## an O vacancy with added 2 F near the interface of HfO2/SiO2 on Si(001) (model 2), 0.0 Å into the Si from interface 1, the upper (001) face of Si against SiO2
HSE results
remark: one site in one model; not checked against measurements
binding energy (positive if bound) relative to 2 separate atoms of interstitial F 6.6 Å into the Si (Fermi level at the VBM of Si): 2.95 eV
binding energy (positive if bound) relative to 2 separate atoms of interstitial F 6.6 Å into the Si (Fermi level at mid-gap of Si): 4.07 eV
binding energy (positive if bound) relative to 2 separate atoms of interstitial F 6.6 Å into the Si (Fermi level at the CBM of Si): 4.16 eV